Simulation summary

LDA (VWN) gives In2TeSe (R3m) (at 4 GPa) (remark: doubtful: the gap is so narrow that the bands may be crossed or inverted) a theoretical E_gap of 0.09 eV.